[LDA on r2SCAN+rVV10 geometries] slab model of the orthorhombic Pca21 Hf0.5Zr0.5O2 (111) surface (free-standing, 6 cation layers), polar axis c, Hf and Zr in alternate planes, 1×2 cell, with 2 × (OH⁻ added on the positive face and H⁺ added on the negative face), doped with 2 La for Hf and 1 O vacancy per 91 Å² cell, dopants in the outermost cation layer at the polarization's negative face (remark: not checked against measurements; includes a lasting rearrangement of the host): reaction energy for La doping that consumes hexagonal La2O3 and yields monoclinic HfO2 = -1.139 eV per La
[r2SCAN+rVV10] freestanding anatase-phase (I41/amd) TiO2 nanosheet with (101) faces and 6 cation layers, 2×1 cell, bare, doped with 2 La for Ti and 1 O vacancy per 39 Å² cell, dopants in the outermost cation layer (remark: not checked against measurements): solution energy (taking up hexagonal La2O3 and giving off rutile TiO2) = 0.252 eV per La, vacuum-level step change ΔΔE_vac (doped minus undoped, dopant side minus opposite side) = -1.04 eV
[one-shot HSE06 on r2SCAN+rVV10 orbitals and geometries] wurtzite AlN (10-10) slab model (space group P63mc, 6 cation layers, no substrate), 3×2 cell, bare, doped with 1 La for Al per 92 Å² cell, dopants in the middle layers (remark: not checked against measurements): solution energy (taking up rock-salt LaN and giving off wurtzite AlN) = 2.955 eV per La